First-principles data

At the r2SCAN on r2SCAN+rVV10 geometries level, a surface O atom (bonded to Si, and to Al of the adsorbate; 0.3 Å below the adsorbate-free surface's top heavy atom) beside the adsorbed product of the step O-SiMe3* + [AlMe2(OiPr)]2 → O-Al2Me3(OiPr)2* + SiMe4 (earlier: SiMe3(NMe2) binds at O-H and loses NMe2 as HNMe2) on hydroxylated α-cristobalite SiO2(101) (single silanols, 4.9 OH/nm²) (surface coverage 0.61 nm⁻²) (remark: the product may have lower forms) shows a ground-state QTAIM charge of O of -1.63 e and a q_Bader(O) with the core hole (hole charge included) of -0.90 e.

According to r2SCAN meta-GGA, a Ga atom (bonded to 5 O; to 4 O without the defect; 3.96 Å from the defect) at an O vacancy (charge +2; the missing O was bonded to 1 In, 1 Ga and 1 Zn; nearest metals Zn at 2.0 Å, In at 2.3 Å, Ga at 2.9 Å, Zn at 3.2 Å and Ga at 3.3 Å) in low-density a-InGaZnO4 (ρ = 4.75 g/cm³) (remark: such values missed their lab check; a learned potential made the glass; the sign means little, as η is near 1) has a C_Q(⁷¹Ga) of -27.5 MHz and a η_Q of 0.90.